Co3 P1 Si5 [P-3m1], compare: mixture by RPBE against the same mixture relaxed again => energy in RPBE above the mixture of its competing phases 42 meV per atom